Al₂SbAs (P4̄m2), Ge_As center, ordered alloy; DD-RSH-CAM; nearest-neighbour Ge–Al distance, charge state 0: 2.46 Å; displacement of Ge from the lattice site in charge state 0: 0.03 Å